Simulation summary

[DFT (LDA)] tetragonal Cu₃Co (P4/mmm, no. 123): formation energy = 0.1 eV/atom
[DFT-PBEsol] cubic NiReAs (F4̄3m, no. 216): density of states N(E) averaged over approximately EF ± 0.2 eV = 1.297 states/eV per atom, Fermi velocity averaged over the Fermi surface = 1.868 10⁵ m/s